Simulation summary

Compound & Case & Method & Remark & Result \\
\hline
W(CO)6 on Ru(0001)-(1×1)-H with H in fcc hollow sites & coverage 0.99 per nm², intact & r2SCAN+rVV10 & - & total Bader charge summed over the adsorbate atoms, net of nuclear charge -0.04 e; work function change upon adsorption -0.09 eV \\
CHCHCHC(ads) on IrAl(110) with Al/Ir termination & - & rev-vdW-DF2 & - & q_Bader(ads) -1.08 e; ΔΦ upon adsorption (1 adsorbate per 1.02 nm²) -0.55 eV; highest unscaled harmonic adsorbate frequency ω_max 3073 1/cm \\
CH3C(N)NCHO adsorbate on Cu(111) & - & rev-vdW-DF2 & - & q_Bader(ads) -1.04 e; ΔΦ upon adsorption (1 adsorbate per 0.9 nm²) -0.88 eV; highest unscaled harmonic adsorbate frequency ω_max 3059 1/cm \\
SF6 on the bare Ta-terminated θ-TaN(0001) surface & coverage 1.12 per nm², intact & r2SCAN+rVV10 & the surface is metastable, as it has a lower form; at best metastable, as a reacted form is lower in r2SCAN+rVV10 & total Bader charge summed over the adsorbate atoms, net of nuclear charge -0.08 e; work function change upon adsorption -0.19 eV \\
CH2CHCC adsorbate on Mo(321) & - & rev-vdW-DF2 & - & q_Bader(ads) -1.76 e; ΔΦ upon adsorption (1 adsorbate per 1.11 nm²) -0.19 eV; highest unscaled harmonic adsorbate frequency ω_max 3026 1/cm \\
atomic H coadsorbed with 1.9 preadsorbed CH2CHCH2 per nm² on Ir(111) & 1.03 nm² cell & rev-vdW-DF2 & - & q_Bader(ads) -0.09 e; adsorption-induced work function change 0.00 eV; highest unscaled harmonic adsorbate frequency ω_max 2103 1/cm \\
H2S on β-Si3N4(0001) (6.0 F/nm², 6.0 NH/nm²) & coverage 0.67 per nm², intact & r2SCAN+rVV10 & - & total Bader charge summed over the adsorbate atoms, net of nuclear charge 0.04 e; ΔE_vac on adsorption -0.13 eV \\
PF2 surface species on a CoSi2(111) slab with silicon termination & - & rev-vdW-DF2 & - & q_Bader(ads) -0.46 e; ΔΦ upon adsorption (1 adsorbate per 1.12 nm²) -0.01 eV; highest unscaled harmonic adsorbate frequency ω_max 807 1/cm \\
CH3CCH2 adsorbate on Co(0001) & - & rev-vdW-DF2 & some starts fell apart, so it may be short-lived & q_Bader(ads) -0.50 e; ΔΦ upon adsorption (1 adsorbate per 0.85 nm²) -0.71 eV; highest unscaled harmonic adsorbate frequency ω_max 2966 1/cm \\
bis(N,N'-diisopropylacetamidinato)magnesium adsorbed on α-cristobalite SiO2(101) with 4.9 single silanols per nm² & coverage 0.61 per nm², intact & r2SCAN+rVV10 & at best metastable, as a reacted form is lower in r2SCAN+rVV10 & total Bader charge summed over the adsorbate atoms, net of nuclear charge 0.21 e; ΔE_vac on adsorption -0.63 eV \\
surface ring cyclo[C(CH)CCHCHCH] on Si-terminated IrSi(011) (in the setting with b < a < c) & - & rev-vdW-DF2 & - & q_Bader(ads) -1.44 e; ΔΦ upon adsorption (1 adsorbate per 1.57 nm²) -0.22 eV; highest unscaled harmonic adsorbate frequency ω_max 3129 1/cm \\
SiF adsorbed on Si-terminated C54-TiSi2(111) precovered with 8.8 Si per nm² & 1.36 nm² cell & rev-vdW-DF2 & - & q_Bader(ads) -0.11 e; adsorption-induced work function change 0.02 eV; highest unscaled harmonic adsorbate frequency ω_max 791 1/cm \\